Calculated properties

tetragonal Cu2Ga2SeS3 in I4/mmm, No. 139; SevenNet-0 (machine-learned potential) (remark: doubtful: the cell and its end members may not have kept one structure); mixing energy relative to CuGaSe2 and CuGaS2 in the P4/mmm structure 20.22 meV/atom